Simulation summary

GGA-PBEsol run on tantalum dioxyfluoride (Imma, orthorhombic), Ti substitutional on Ta (TiTa), 1 out of 8 (remark: doubtful) finished: M_tot per cell = 0.333 μB, highest spin magnetic moment among all atomic sites = 0.053 μB
optPBE-vdW run on Al₄Cu₄WTa₃ (Cm, monoclinic), Hf substitutional on Ta (HfTa) (next to 7 Al, 5 Cu, 1 Ta and 3 W), 1 out of 9 finished: electronic density of states near the Fermi level (within about 0.4 eV) = 0.470 states/eV per atom
r²SCAN run on C14 LuMg₂(101̄0) surface (P6₃/mmc, hexagonal), 15.4 Å thick film finished: E_vac − EF = 3.5 eV
r²SCAN run on IrHf₂(001) surface (I4/mmm, tetragonal), 5.2 Å thick film finished: theoretical VBM–CBM gap = 0.0 eV
r²SCAN run on La2Rh3Zn (R-3m) finished: electronic density of states near the Fermi level (within about 0.4 eV) = 0.440 states/eV per atom
GGA-PBEsol run on HfNb11 (Cmmm), (010) surface, 20.9 Å film finished: surface formation energy = 2.3 J/m2
PBEsol+DMFT run on KNaRu2O6 (C2/c), Li substituting for Na, 16.7% Li (remark: not the ground state) finished: largest screened d-shell local moment in the paramagnetic phase = 0.719 μB, largest instantaneous d-electron local moment = 1.573 μB
r²SCAN run on InPd₁₄Zr (P4/mmm, tetragonal), neutral Pd monovacancy (VPd) (site 5 of 5), 32-atom supercell, elemental reference states finished: energy of formation = 1.4 eV